According to RPBE on r2SCAN geometries, Bi on Nb's site in amorphous Ni60Nb40 (mean over sites) (remark: the same calculation in r2SCAN missed its lab check; a learned potential made the glass; only 1 site gave a value; sites were chosen for an easy hop of the host's atom) has an Ea(vacancy hop) − Ea(Nb self-hop), from barrier difference minus vacancy binding of -0.55 eV.